First-principles data

Compound & Symmetry & Method & ΔE_f [eV/atom] & experiment \\
\hline
KCeAlS4 & P21/m & r2SCAN+rVV10 & -1.69 & - \\
orthorhombic Cu₅Pd₆V & Cmmm & DFT (r2SCAN) & -0.17 & - \\
HfZrTiNi4As4 & Pm & DFT (r2SCAN) & -0.79 & - \\
Cs2SrSnBr6 & P4/mmm & r2SCAN+rVV10 & -1.80 & - \\
rhombohedral AgCu₃ & R-3m & DFT (r2SCAN) & 0.11 & - \\
triclinic C₈H₁₀KNO₆S & P-1 & r2SCAN+rVV10 & -0.64 & - \\
trigonal DyPbKBr₆ & P-31c & r2SCAN+rVV10 & -1.74 & - \\
Li5Mn3O8 & P1 & r2SCAN+U & -2.16 & - \\
trigonal Mg₂PuSb₂ & P-3m1 & r2SCAN+rVV10 & -0.70 & - \\
orthorhombic Sn₃InMg₄ & Pmmm & DFT (r2SCAN) & -0.10 & - \\
monoclinic Al₇Au₄La₃ & C2/m & DFT (r2SCAN) & -0.71 & - \\
orthorhombic Cs₂CrO₄ (cesium chromate) & Pnma & DFT (r2SCAN) & -2.17 & formation enthalpy -341.57 kcal/mol (298 K) \\
tetragonal HfP₂ (hafnium diphosphide) & P4/nmm & DFT (r2SCAN) & -0.98 & - \\
hexagonal SnNi₂Sb & P-6m2 & DFT (r2SCAN) & -0.26 & - \\
tetragonal CdRb₂CsBr₅ & I4/mcm & r2SCAN+rVV10 & -1.71 & - \\
LiCd2CrF8 & Cmmm & r2SCAN+U & -2.77 & - \\
tetragonal Zn₇PtCa₂ & P-4m2 & DFT (r2SCAN) & -0.37 & - \\
orthorhombic Pd₅Mg₂P & Pbam & DFT (r2SCAN) & -0.63 & - \\
orthorhombic Ga₃Pt₂Ca₃ & Cmcm & DFT (r2SCAN) & -0.87 & - \\
triclinic Pd₂BiO₄ & P-1 & DFT (r2SCAN) & -0.86 & - \\
La2CoRhO6 & C2/m & r2SCAN+U & -2.51 & - \\
tetragonal AlPdLaSi₂ & I-4m2 & DFT (r2SCAN) & -0.79 & - \\
YPtZnAl2 & I4mm & DFT (r2SCAN) & -0.84 & - \\
tetragonal BiSn₂Sr₂ & P4/mbm & r2SCAN+rVV10 & -0.73 & - \\